Simulation summary

Calculations on Pb2SrTe3 (P-3m1) with HSE12 yield a volume of 35.7 Å³/atom. Calculations on SnInCu (F-43m) with DFT (LDA) yield a volume of 20.2 Å³/atom. Calculations on iron diboride (P6/mmm) with DFT-PBEsol yield a density of states within about 0.4 eV of the Fermi level of 0.655 states/eV per atom, a spin polarisation near the Fermi level of -37.98 % and a largest spin moment on one atom of 0.598 μB. With SevenNet-0 (machine-learned potential), we obtain for TiLi2N2 (P-3m1) an energy of formation of -1.10 eV/atom.